Computed values

We ran GFN1-xTB (tight binding) on SbB7N8 (Amm2) (on the lattice of AlB7N8) (remark: doubtful: it relaxed to a cell whose proportions differ from the given one's by over 8%) and found that its density of electronic states g(E) within roughly 0.4 eV on either side of the Fermi level is 0.259 states/eV per atom.

When BaPb3 (R-3m) (+1.5% shear strain between [0001] and [11-20]) is calculated with LDA, the density of electronic states g(E) within roughly 0.4 eV on either side of the Fermi level is 0.512 states/eV per atom.

When WVO4 (Cmmm) (-2% uniaxial strain along [100]) is calculated with PBEsol, the density of electronic states g(E) within roughly 0.4 eV on either side of the Fermi level is 0.554 states/eV per atom, the maximum local spin moment is 1.236 Bohr magnetons, the energy relative to the unstrained structure is 7.256 meV/atom and the uniaxial stress (+ tensile, − compressive) is -10.61 GPa.

When CsMnP (P4/nmm, no. 129) (without spin polarization) is calculated with LDA, the density of electronic states g(E) within roughly 0.4 eV on either side of the Fermi level is 1.295 states/eV per atom.